Computed values

r2SCAN predicts that a (11-20) film of KIrS2 (about 11 Å thick (on the ordered crystal's own axes)) has an ionization potential of 3.46 eV.
HSE06 gives BaSn₂Te₃(010) surface (No. 2) (d_slab = 7.0 Å) an ionization potential of 5.30 eV.